DFT results

crystal	space group	case	method	net moment [μB per atom]
iron nickel germanide Fe6NiGe	P4/mmm, no. 123	-	DFT (r2SCAN)	2.01
In2SmO4Cl	P4/mmm, no. 123	on the lattice of SmBi2O4Cl	SOGGA	0.61
VS2	Pa-3	spins parallel	PBEsol+U+SOC	1.00
GdSiO	R-3m, no. 166	-	AM05+U+SOC	2.32